DFT results

At the PBEsol+DMFT level, BaLa2Ru (space group R3m, no. 160) shows a largest screened d-shell local moment in the paramagnetic phase of 0.033 μ_B, a largest unscreened (instantaneous) d-shell local moment of 1.450 μ_B and a m*/m_band of 1.022.
At the rSCAN level, Fe6AlGaSi4 (space group I4/mmm) shows an electronic density of states near the Fermi level (within about 0.4 eV) of 0.577 states/eV per atom.